Calculated properties

Ge4Si9C (Cm) / PET-OMat-S (machine-learned potential) / V/N 19 A^3/atom
Ir2Ni5Ga (Fmmm) / r2SCAN / V/N 12 A^3/atom
Sc4Pd4SnPb (P4/m) / HSEsol+SOC / V/N 19 A^3/atom
SiGe2N4 (P21/m) / PBEsol / V/N 12 A^3/atom